Computed values

- pristine Ru(0001), H2 adsorbed on a full inhibitor layer of diethyl sulfide (bound by Et2S → C2H5S* + C2H5*; 2.5 per nm²), slab cell with a surface area of 1.57 nm²: transition-state theory on r2SCAN+rVV10 (remark: this method missed its lab check on layers' densities and losses; a bond of the adsorbed molecule is much longer than in the gas; the reference surface relaxed to a lower form) Arrhenius E_a for molecular desorption at 250 °C 0.52 eV, log10 of the pre-exponential for desorption of the adsorbed molecule without reaction, in s⁻¹, at 250 °C 14.5, decadic logarithm of the molecular desorption rate constant in s⁻¹ at 150 °C 8.3, decadic logarithm of the molecular desorption rate constant in s⁻¹ at 250 °C 9.5, decadic logarithm of the molecular desorption rate constant in s⁻¹ at 350 °C 10.3, decadic logarithm of the molecular desorption rate constant in s⁻¹ at 450 °C 10.9
- bare W(110), dimethylbis(methylcyclopentadienyl)hafnium adsorbed on a full inhibitor layer of (dimethylamino)trimethylsilane (bound by SiMe3(NMe2) → SiC5H14N* + ½ H2; 2.0 per nm²), less one molecule per cell,, 1.48 nm² cell: transition-state theory on optB88-vdW//r2SCAN+rVV10 (remark: not checked against measurements; with estimated vibrations) Arrhenius E_a for molecular desorption at 250 °C 1.67 eV, decadic logarithm of the molecular desorption rate constant in s⁻¹ at 150 °C 0.3, decadic logarithm of the molecular desorption rate constant in s⁻¹ at 250 °C 4.1, decadic logarithm of the molecular desorption rate constant in s⁻¹ at 350 °C 6.7
- bare Mo(110), MoCl5 adsorbed on a full inhibitor layer of (dimethylamino)dimethyl(octyl)silane (bound by SiMe2(nOct)(NMe2) → SiC12H28N* + ½ H2; 2.6 per nm²), less one molecule per cell,, 1.54 nm² cell: transition-state theory on optB88-vdW//r2SCAN+rVV10 (remark: not checked against measurements; the inhibitors move aside, over an unknown barrier; with estimated vibrations) Arrhenius E_a for molecular desorption at 400 °C 6.24 eV, decadic logarithm of the molecular desorption rate constant in s⁻¹ at 250 °C -42.1, decadic logarithm of the molecular desorption rate constant in s⁻¹ at 400 °C -28.7, decadic logarithm of the molecular desorption rate constant in s⁻¹ at 550 °C -20.2
- a-HfO₂ with a surface OH coverage of 6.7 per nm², HfCl4 adsorbed on a full inhibitor layer of phenylphosphonic acid (bound by PhPO3H2 + OH* → PC6H5O3* + H* + H2O; 3.3 per nm²), less one molecule per cell,, slab cell with a surface area of 1.19 nm²: transition-state theory on ωB97M-V//r2SCAN+rVV10 (remark: not checked against measurements; one patch of a glass that a learned potential made; with estimated vibrations) Arrhenius E_a for molecular desorption at 250 °C 1.74 eV, decadic logarithm of the molecular desorption rate constant in s⁻¹ at 150 °C -3.0, decadic logarithm of the molecular desorption rate constant in s⁻¹ at 250 °C 1.0, decadic logarithm of the molecular desorption rate constant in s⁻¹ at 350 °C 3.7
- amorphous SiO2 with 4.1 OH per nm², Mo(CO)6 adsorbed on a full inhibitor layer of (dimethylamino)dimethyl(octyl)silane (bound by SiMe2(nOct)(NMe2) + H* → SiC10H23* + C2H7N; 2.8 per nm²), less one molecule per cell,, 1.45 nm² cell: transition-state theory on HSE06-D3(BJ)//r2SCAN+rVV10 (remark: not checked against measurements; a better pose may have been missed; one patch of a glass that a learned potential made; the reference layer relaxed to a lower form; the slab has a lower form; with estimated vibrations) Arrhenius E_a for molecular desorption at 250 °C 0.44 eV, decadic logarithm of the molecular desorption rate constant in s⁻¹ at 150 °C 11.2, decadic logarithm of the molecular desorption rate constant in s⁻¹ at 250 °C 12.2, decadic logarithm of the molecular desorption rate constant in s⁻¹ at 350 °C 12.9
- hydroxylated rutile SnO₂(110) with terminal and bridging OH at 4.7 and 4.7 per nm² respectively, tetrakis(dimethylamido)hafnium adsorbed on a full inhibitor layer of (dimethylamino)trimethylsilane (bound by SiMe3(NMe2) + H* → SiC3H9* + C2H7N; 2.3 per nm²), less one molecule per cell,, slab cell with a surface area of 1.29 nm²: transition-state theory on HSE06-D3(BJ)//r2SCAN+rVV10 (remark: not checked against measurements; sensitive to the slab's thickness; with estimated vibrations) Arrhenius E_a for molecular desorption at 250 °C 1.03 eV, decadic logarithm of the molecular desorption rate constant in s⁻¹ at 150 °C 6.8, decadic logarithm of the molecular desorption rate constant in s⁻¹ at 250 °C 9.2, decadic logarithm of the molecular desorption rate constant in s⁻¹ at 350 °C 10.7
- TiN(100) (clean surface), RuO4 adsorbed on a full inhibitor layer of diethyl sulfide (bound by Et2S → C2H5S* + C2H5*; 2.2 per nm²), slab cell with a surface area of 1.78 nm²: transition-state theory on rev-vdW-DF2//r2SCAN+rVV10 (remark: not checked against measurements; its electronic state is in doubt; with estimated vibrations) Arrhenius E_a for molecular desorption at 250 °C 4.48 eV, decadic logarithm of the molecular desorption rate constant in s⁻¹ at 150 °C -35.6, decadic logarithm of the molecular desorption rate constant in s⁻¹ at 250 °C -25.3, decadic logarithm of the molecular desorption rate constant in s⁻¹ at 350 °C -18.4
- a-Al₂O₃ with a surface OH coverage of 7.2 per nm², bis(acetylacetonato)dioxomolybdenum adsorbed on a full inhibitor layer of bis(dimethylamino)dimethylsilane (bound by SiMe2(NMe2)2 + H* → SiC4H12N* + C2H7N; 1.8 per nm²), slab cell with a surface area of 1.11 nm²: transition-state theory on ωB97M-V//r2SCAN+rVV10 (remark: not checked against measurements; crowded by its periodic images; one patch of a glass that a learned potential made; the slab has a lower form; with estimated vibrations) Arrhenius E_a for molecular desorption at 250 °C 0.75 eV, decadic logarithm of the molecular desorption rate constant in s⁻¹ at 150 °C 9.7, decadic logarithm of the molecular desorption rate constant in s⁻¹ at 250 °C 11.4, decadic logarithm of the molecular desorption rate constant in s⁻¹ at 350 °C 12.5